With r2SCAN, we obtain for the Ba$_7$Ge$_2$S$_6$(201) surface (space group Imm2, orthorhombic) a surface energy σ of 0.37 J m-2.